DFT results

tetragonal Sc2PI3 in P4/mmm, No. 123 was studied in r²SCAN, where its DOS within ~0.2 eV of EF equals 0.386 states/eV per atom. A sheet of Mo2TaS5Se was studied in SCAN (remark: doubtful), where its work function equals 5.81 eV.